First-principles data

- bare NiAl(110) compared with a-Si3N4 terminated by 4.3 NH2 and 4.3 NH groups per nm², initial uptake of MoF6 with no inhibitor, under 10 Pa of precursor: transition-state theory on optB88-vdW//r2SCAN+rVV10 (no better than guessing on published processes) (remark: r2SCAN+rVV10 missed its lab check on sticking probabilities; first steps on ideal surfaces, not a film's selectivity; one patch of a glass that a learned potential made; the limits are for a further step that takes 1 s or no time; the slab has a lower form; this approach missed its lab check on selectivity; uptake on NiAl(110) may be too high) lower limit of the base-10 logarithm of the rate of uptake on NiAl(110) relative to that on Si3N4 at 550 °C 1.4, upper bound on log10(r_NiAl(110)/r_Si3N4) at 550 °C 2.4
- hydroxylated monoclinic HfO2(-111), with 2.3 terminal OH and 2.3 bridging OH per nm², inhibitor layer of aniline (bound by aniline + OH* → C6H6N* + H2O), 1.31 nm² cell: r2SCAN+rVV10 (remark: this method missed its lab check on layers' densities and losses) reaction energy per added molecule from 0 to 0.8 per nm² 0.13 eV
- Ru(0001) surface with a full monolayer of hydrogen adsorbed at fcc sites, reaction RuCp2 → Ru(C5H5)* + C5H5* (RuCp2 = bis(cyclopentadienyl)ruthenium), surface cell area 1.01 nm², p = 10 Pa: transition-state theory on r2SCAN+rVV10 (remark: this method missed its lab check on sticking probabilities; another reaction may be faster; the product can fall back, so it assumes a further step that takes 1 s; the saddle covers only part of the step; the saddle may be that of another motion; with estimated vibrations) log10 of the net turnover frequency in s⁻¹ at 150 °C, neglecting competing reactions -17.1, log10 of the net turnover frequency in s⁻¹ at 250 °C, neglecting competing reactions -15.2, log10 of the net turnover frequency in s⁻¹ at 350 °C, neglecting competing reactions -14.8, log10 of the net turnover frequency in s⁻¹ at 450 °C, neglecting competing reactions -14.5
- unpassivated a-Al2O3 slab without adsorbates, reaction [C6H5N]H* + Ru(EtCp)2 → [C6H5N]Ru(EtCp)* + EtCpH (Ru(EtCp)2 = bis(ethylcyclopentadienyl)ruthenium) at a full inhibitor layer of aniline (bound by aniline → C6H6N* + H*; 2.7 per nm²), surface cell area 1.11 nm², p = 10 Pa: transition-state theory on HSE06-D3(BJ)//r2SCAN+rVV10 (remark: not checked against measurements; an unconfirmed saddle; one patch of a glass that a learned potential made; with estimated vibrations) activation energy for reaction out of the adsorbed state from the Arrhenius equation at 250 °C 4.00 eV, log10 of the surface reaction rate constant relative to the adsorbed state, k in s⁻¹, T = 250 °C -24.9, log10 of the reverse rate constant in s⁻¹ at 250 °C 1.4, log10 of the reaction probability per surface collision at 250 °C -30.3
- Cu (111), bare, reaction Ru(PhEt)(Et-chd) → Ru(PhEt)* + Et-chd* (Ru(PhEt)(Et-chd) = (1-ethyl-1,4-cyclohexadiene)(ethylbenzene)ruthenium), slab cell with a surface area of 1.48 nm²: optB88-vdW//r2SCAN+rVV10 (remark: not checked against measurements) reaction energy with the products still adsorbed, referenced to the separated reactants -1.74 eV
- bare TiN(100) slab, trimethylgallium adsorbed on a full inhibitor layer of butanethiol (bound by BuSH → C4H9S* + ½ H2; 5.6 per nm²), less one molecule per cell,, surface cell area 1.78 nm², p = 10 Pa: transition-state theory on rev-vdW-DF2//r2SCAN+rVV10 (remark: not checked against measurements; the reference layer relaxed to a lower form; with estimated vibrations) log10 of the equilibrium site occupancy (fraction of sites) by the intact molecule at 250 °C, neglecting reactions -9.3
- dried amorphous SiO2, with strained, exposed Si and 1.4 free OH per nm², reaction O-H* + Ru(tmm)(CO)3 → O-Ru(CO)3(tmm·H)* (Ru(tmm)(CO)3 = tricarbonyl(trimethylenemethane)ruthenium) at a full inhibitor layer of butanethiol (bound by BuSH → C4H9S* + H*; 0.7 per nm²), 1.45 nm² cell: rev-vdW-DF2//r2SCAN+rVV10 (remark: not checked against measurements; one patch of a glass that a learned potential made; the slab has a lower form) reaction energy with the products still adsorbed, referenced to the separated reactants -0.75 eV
- amorphous MoO3 with 4.1 OH per nm² (a model of molybdenum's native oxide), reaction Hf(MeCp)2Me2 → HfC13H17* + CH3* (Hf(MeCp)2Me2 = dimethylbis(methylcyclopentadienyl)hafnium), 1.46 nm² cell, gas at 10 Pa: transition-state theory on optB88-vdW//r2SCAN+rVV10 (remark: r2SCAN+rVV10 missed its lab check on sticking probabilities; a higher saddle may lie on the way; a spin crossing wasn't calculated; its electronic state is in doubt; one patch of a glass that a learned potential made; the path was followed in a higher electronic state; the product isn't quite the equation's; with estimated vibrations) log10 of the net turnover frequency in s⁻¹ at 150 °C, neglecting competing reactions 1.3, log10 of the net turnover frequency in s⁻¹ at 250 °C, neglecting competing reactions 0.8, log10 of the net turnover frequency in s⁻¹ at 350 °C, neglecting competing reactions 0.4, log10 of the net turnover frequency in s⁻¹ at 450 °C, neglecting competing reactions -0.1
- Si(110), with one H on each top Si atom, MoCl5 adsorbed, 1.25 nm² cell: r2SCAN+rVV10 (remark: not checked against measurements) adsorption energy of the intact molecule, negative when bound -0.49 eV
- clean C54-TiSi2(001), (1-ethyl-1,4-cyclohexadiene)(ethylbenzene)ruthenium adsorbed, slab cell with a surface area of 1.57 nm²: transition-state theory on optB88-vdW//r2SCAN+rVV10 (remark: not checked against measurements; the adsorbed molecule has a nearly broken bond; the slab has a lower form) Arrhenius E_des for intact molecular desorption at 250 °C 3.33 eV, log10 of the molecular desorption rate constant in s⁻¹ at 150 °C -21.8, log10 of the molecular desorption rate constant in s⁻¹ at 250 °C -14.2, log10 of the molecular desorption rate constant in s⁻¹ at 350 °C -9.0, log10 of the molecular desorption rate constant in s⁻¹ at 450 °C -5.3
- W (110), bare, reaction MoCl5 → MoCl4* + Cl* at a full inhibitor layer of FC6H4NH2 (bound by FC6H4NH2 → C6H5NF* + ½ H2; 2.7 per nm²), less one molecule per cell,, slab cell with a surface area of 1.48 nm²: optB88-vdW//r2SCAN+rVV10 (remark: not checked against measurements; the inhibitors move aside, over an unknown barrier) energy of the transition state with respect to the separated reactants -4.16 eV, E_TS − E_IS, with the adsorbed state as initial state (IS) 0.23 eV, TS energy on the inhibited surface relative to that on the uninhibited surface, each at its best site 1.83 eV, reaction energy with the products still adsorbed, referenced to the separated reactants -5.41 eV
- Mo(110)-(2×1)-O (0.5 ML, threefold hollow sites), reaction C4H9S* → C4H9* + S* at a full inhibitor layer of butanethiol (bound by BuSH → C4H9S* + ½ H2; 5.0 per nm²), slab cell with a surface area of 1.82 nm²: optB88-vdW//r2SCAN+rVV10 (remark: r2SCAN+rVV10 missed its lab check on layers' densities and losses; the products may lie far above their lowest places) energy change of reaction, with the products still adsorbed 0.47 eV
- H-terminated Ge(100)-(2×1), one H per surface dimer atom, reaction Ge-H* + MoF6 → Ge-MoF5* + HF, surface cell area 1.28 nm², p = 10 Pa: transition-state theory on rev-vdW-DF2//r2SCAN+rVV10 (remark: this method missed its lab check on sticking probabilities; an electron probably moves on adsorption; the path was followed in a higher electronic state; with estimated vibrations) log10 of the net turnover frequency in s⁻¹ at 150 °C, neglecting competing reactions -10.4, log10 of the net turnover frequency in s⁻¹ at 250 °C, neglecting competing reactions -8.4, log10 of the net turnover frequency in s⁻¹ at 350 °C, neglecting competing reactions -7.0, log10 of the net turnover frequency in s⁻¹ at 450 °C, neglecting competing reactions -5.9
- non-crystalline RuO2 skin on Ru(0001) carrying 3.8 OH groups per nm² (native oxide of ruthenium, modelled), reaction [C5H7O2]* + Ru(tmm)(CO)3 → [C5H7O2]Ru(tmm)(CO)2* + CO (Ru(tmm)(CO)3 = tricarbonyl(trimethylenemethane)ruthenium) at a full inhibitor layer of acetylacetone (enol) (bound by Hacac + OH* → C5H7O2* + H2O; 2.5 per nm²), surface cell area 1.57 nm², p = 10 Pa: transition-state theory on rev-vdW-DF2//r2SCAN+rVV10 (remark: not checked against measurements; its electronic state is in doubt; one patch of a glass that a learned potential made; with estimated vibrations) log10 of the surface reaction rate constant relative to the adsorbed state, k in s⁻¹, T = 250 °C -2.7